Simulation summary

cubic Mn3IrSi (100) surface (space group P2_13) | r2SCAN | E_vac − EF 4.1 eV
orthorhombic VMo (110) surface (space group Imma) | r2SCAN | E_vac − EF 4.0 eV
MnFeSi2 (space group P21), (101) surface | r2SCAN | E_vac − EF 4.9 eV
orthorhombic Mn2RhPd2 (151) surface (space group Cmmm) | r2SCAN | E_vac − EF 4.7 eV
tetragonal Mn2HgGa (110) surface (space group P4/mmm) | r2SCAN | E_vac − EF 4.3 eV
orthorhombic Mo2O3 (310) surface (space group Pbcn) | r2SCAN | E_vac − EF 3.9 eV
cubic CuS2 (100) surface (space group Pa-3) | r2SCAN+rVV10 | E_vac − EF 5.3 eV
LiGeTe2 (space group R-3m), (01-12) surface | r2SCAN+rVV10 | E_vac − EF 4.3 eV
tetragonal Fe3Ni (112) surface (space group P4/mmm) | r2SCAN | E_vac − EF 4.2 eV
orthorhombic SrLa3Ni2N4 (010) surface (space group Amm2) | PBEsol | E_vac − EF 2.6 eV
tetragonal BaCaB4C4 (001) surface (space group P4/nbm) | r2SCAN | E_vac − EF 1.8 eV
tetragonal Co4Rh (231) surface (space group I4/m) | r2SCAN | E_vac − EF 4.7 eV
cubic TiW2Co (221) surface (space group Fm-3m) | PBEsol | E_vac − EF 4.2 eV
orthorhombic FeNi2Ge3 (021) surface (space group Pnma) | r2SCAN | E_vac − EF 4.7 eV
NiAs-type CrSe (space group P63/mmc), (10-10) surface | r2SCAN+rVV10 | E_vac − EF 4.8 eV
cubic Mn3Pd (310) surface (space group Pm-3n) | r2SCAN | E_vac − EF 3.9 eV